Computed values

| Crystal | Symmetry | Case | Theory | Mean radial shift ⟨Δr⟩ of the defect's first neighbours (negative if inward) [angstrom] | Displacement d_max of the most displaced host atom [angstrom] |
|---|---|---|---|---|---|
| Zr2CO | R-3m | neutral C monovacancy (VC), calculated in a cell of 28 atoms | DFT-PBEsol | 0.057 | 0.064 |
| HfTiO4 | I-4m2 | neutral Hf-on-Ti antisite, under -1.6% of biaxial strain in the (001) plane, 30-atom cell | DFT-PBEsol | 0.081 | 0.100 |
| ZnGeN2 (zinc germanium dinitride) | R-3m | neutral Zn monovacancy (VZn), calculated in a cell of 28 atoms | DFT-r2SCAN | 0.084 | 0.089 |
| Hf2Mo2C3 | R3m | neutral Hf monovacancy (VHf) (3-fold site), calculated in a cell of 28 atoms | DFT-r2SCAN | -0.064 | 0.166 |
| Hf2ZrCN2 | P3m1 | neutral Hf on the Zr site (HfZr), calculated in a cell of 24 atoms | DFT-r2SCAN | -0.023 | 0.028 |
| TaNb2N3 | P-6m2 | neutral Ta monovacancy (VTa), calculated in a cell of 24 atoms | DFT-PBEsol | 0.085 | 0.111 |
| BiCrO3 (bismuth chromite) | R32 | neutral Bi monovacancy (VBi), calculated in a cell of 30 atoms | DFT-PBE | 0.097 | 1.309 |
| SiGe | Pmma | neutral Si monovacancy (VSi), calculated in a cell of 32 atoms | DFT-PBEsol | -0.254 | 0.351 |